Calculated properties

Calculations on Rb3Np3ZrS8 [R-3m] with r²SCAN+rVV10 shifted to the HSE06 gap yield a calculated onset above band gap of 0.12 eV, an onset of direct absorption at 10 per μm of 1.61 eV, a direct absorption at 589 nm of 19 per μm and an efficiency of an ideal solar cell 0.5 μm thick by direct absorption of 27.4 %.
With r²SCAN+rVV10 shifted to the HSE06 gap, we obtain for I<sub>2</sub>SSb<sub>2</sub>Se [Pm] a calculated onset above band gap of 0.40 eV, an onset of direct absorption at 10 per μm of 2.46 eV, a direct absorption at 589 nm of 0.41 per μm and an efficiency of an ideal solar cell 0.5 μm thick by direct absorption of 17.0 %.
With r²SCAN shifted to the HSE06 gap, we obtain for GdN<sub>3</sub>Zn<sub>3</sub> [P6<sub>3</sub>/mmc] a calculated onset above band gap of 0.03 eV, an onset of direct absorption at 10 per μm of 3.29 eV, a direct absorption at 589 nm of 3.0 per μm and an efficiency of an ideal solar cell 0.5 μm thick by direct absorption of 25.1 %.
Calculations on AgCrSe<sub>2</sub> [R-3m] with r²SCAN shifted to the HSE06 gap yield a calculated onset above band gap of 0.63 eV, an onset of direct absorption at 10 per μm of 2.11 eV, a direct absorption at 589 nm of 9.9 per μm and an efficiency of an ideal solar cell 0.5 μm thick by direct absorption of 15.2 %.